Computed values

## GaAl2MoTe6 (C2)
r²SCAN+rVV10 results
average volume per atom: 31 Å3/atom

## IrMoO6(10-3) (P21/c)
r²SCAN results
WF: 7.2 eV